CH on Se's site in free-standing monolayer PdSe2 (pentagonal) by HSE06 (remark: such sites, shapes and spins missed their lab check) => net spin moment (charge +1) 0.0 μB, net spin moment (charge 0) 1 μB, net spin moment (charge -1) 0.0 μB
fcc Cu bicrystal with substitutional Zn at its Σ5 (310)[001] symmetric tilt boundary, one Zn per 0.20 nm² of grain boundary, 0 K tensile test along the boundary normal without Poisson contraction, 40-site bicrystal, smallest width 3.6 Å, boundary separation 12 Å, strain referenced to the pristine bicrystal length, tensile positive by PBEsol => normal stress (at 0% strain) -0.6 GPa, normal stress (at 3% strain) 4.8 GPa, normal stress (at 6% strain) 9.2 GPa, normal stress (at 9% strain) 12.9 GPa, normal stress (at 12% strain) 15.9 GPa, normal stress (at 15% strain) 17.6 GPa
polar orthorhombic HfO$_{2}$ [Pca2$_{1}$], interstitial O ($\mathrm{O_{i}}$), μ$_{tot}$(q = +2) = 0 μB, μ$_{tot}$(q = +1) = 1 μB, q = +1 in a metastable atomic configuration by HSE06 (remark: one charge is never the lowest (negative U)) => mass-weighted displacement ΔQ between the charge states (+2/+1) 3.88 amu^½ Å, largest displacement of an atom between the charge states (+2/+1) 0.36 Å
PdSi [Pnma], (101) surface, MnP-type structure, axes b < a < c, 16.5 Å slab, relaxed in the 1×1 cell, cut between atomic planes 0.85 Å apart, with Si outermost on both sides, for the Si atom 0.23 Å below the outermost atom by r2SCAN => outward displacement from the bulk site 0.01 Å, lateral displacement from the bulk site 0.00 Å, Bader charge 0.58 e, shortest Si-Pd distance 2.434 Å